Simulation summary

r2SCAN meta-GGA run on tetragonal Ti4VGa3 (No. 139), Ga-site Al (8-fold site), 1/12 substitution finished: ΔE_sub = 0.2 eV
r2SCAN+D3(BJ) run on trigonal Ga4Al4Te3Se5 (No. 156), Te-site As (site 1 of 3), 1/9 substitution (remark: doubtful) finished: ΔE_sub = 1.0 eV
DFT-LDA run on tetragonal Sr2CoPdN (No. 123), Sr-site Hf, 1/12 substitution (remark: doubtful: it includes the strain energy of another functional's geometry) finished: ΔE_sub = -0.9 eV
r2SCAN+D3(BJ) run on orthorhombic PtAg2Cu3 (No. 47), Ag-site Cd, 1/12 substitution finished: ΔE_sub = -0.5 eV